Simulation summary

When the reaction Ga-O + HBr → Ga-Br + H-O of one molecule with one Ga-O bond in Ga₂O₃ glass (at one 1.96 Å bond picked for a low transition state, with the attacked Ga bonded to 5 O, and the leaving O to 3 Ga at angles of 95° and 106° to the bond, in the product) is calculated with r²SCAN+rVV10 (remark: a learned potential made the glass; other bonds change too; the molecule falls apart with no barrier), the attacked-Ga Bader charge is 1.88 e, the Bader charge of the leaving oxygen is -1.32 e, the q_Bader(Br of the molecule) is -0.56 e and the q_Bader(transferred H) is 0.66 e.